Calculated properties

Within r2SCAN+rVV10, the reaction Mo(CO)6 → MoC6O6(NH2)* (in which the surface's Si-N bond parts, with what it took from the surface in brackets) at a full inhibitor layer of pivalic acid (bound by tBuCOOH + NH2* → C5H9O2* + NH3; 3.4 per nm²), less one molecule per cell, on amorphous Si3N4 surface with 4.3 NH2 nm⁻² and 4.3 NH nm⁻² (1.16 nm² periodic slab model) (remark: one patch of a glass that a learned potential made; the slab has a lower form) is found to have a Bader charge of the reacting Si atom at the transition state of 3.06 e, a Bader charge of the reacting N atom at the transition state of -1.21 e, a Bader charge of the reacting C atom at the transition state of 0.92 e and a Bader charge of the reacting O atom at the transition state of -1.35 e.
Within LAK, SrAu2Sn2 [P4/nmm] (at the r2SCAN equilibrium geometry) is found to have a ballistic-limit conductance per cross-sectional area, current crossing the (001) plane of 0.346 ×10¹⁵ S/m², a ballistic-limit conductance per cross-sectional area, current crossing the (100) plane of 0.527 ×10¹⁵ S/m², a ballistic-limit conductance per cross-sectional area, current crossing the (110) plane of 0.512 ×10¹⁵ S/m², a ballistic-limit conductance per cross-sectional area, current crossing the (101) plane of 0.517 ×10¹⁵ S/m² and a ballistic-limit conductance per cross-sectional area, current crossing the (111) plane of 0.506 ×10¹⁵ S/m².